Computed values

InPd$_{2}$As (Pmn2$_{1}$, No. 31), (100)-oriented surface, 7.1 Å thick layer | LDA | surface energy γ: 1.3 J m⁻²
hexagonal InGaO3 (P63/mmc), Zn substituting for In, 1 in 6 | MACE-MPA-0 (machine-learned potential) | substitution energy E$_{sub}$: 1.8 eV
TiZrHfN$_{3}$ (P3m1, No. 156), vanadium incorporated on the Ti sublattice, 1 out of 4 | PBE | substitution energy E$_{sub}$: 1.6 eV
In2PSb (P3m1), neutral In vacancy (next to 1 P and 3 Sb), 36-atom cell | PBEsol (remark: doubtful) | mean density of states in a window of roughly ±0.4 eV centred on E$_{F}$: 0.198 states/eV per atom
BST50 (Amm2, No. 38), Ta incorporated on the Ti sublattice (Ta$_{Ti}$), 1 out of 6 | PBEsol | substitution energy E$_{sub}$: 0.5 eV
cubic zinc sulphide | GW (G0W0@PBE) | calculated bandgap energy: 3.0 eV; vs experimental value: band gap = 3.54 eV (zincblende, 300 K, direct)
pyrite-type osmium diselenide, Br incorporated on the Se sublattice (Br$_{Se}$), 1 out of 16 | PBE | mean density of states in a window of roughly ±0.4 eV centred on E$_{F}$: 0.120 states/eV per atom
magnesium metasilicate (Ibam, No. 72) | r2SCAN+D3(BJ)-ATM | formation energy: -3.0 eV/atom; vs experimental value: MgSiO3 (enstatite, Pbca): formation enthalpy = -1549 kJ/mol, or -3.2109 eV/atom (298 K)
MoWSSe$_{3}$ (P3m1, No. 156), N incorporated on the S sublattice (N$_{S}$), 1 out of 4 | SevenNet-l3i5 (machine-learned potential) (remark: doubtful: it includes the strain energy of another functional's geometry) | substitution energy E$_{sub}$: 2.5 eV
Si2GeO6 (C2) | TPSS (remark: doubtful: it includes the strain energy of another functional's geometry) | ΔE$_{mix}$ vs. P3121 GeO$_{2}$ and P3121 SiO$_{2}$: 16.38 meV/atom
Zr2N (P42/mnm), O substituting for N, 12.5% O | r2SCAN+rVV10 | mean density of states in a window of roughly ±0.4 eV centred on E$_{F}$: 0.452 states/eV per atom
CuAu-type PtNi, (110)-oriented surface, 5.7 Å thick layer | vdW-DF-C09 | work function Φ: 5.2 eV